{"compound": "Rb₂CaSn₂Se₄", "space_group": "#12", "system": "(010) surface, film thickness 4.2 Å", "method": "BEEF-vdW", "remark": "doubtful: it includes the strain energy of another functional's geometry", "γ_surf [J m⁻²]": 0.25}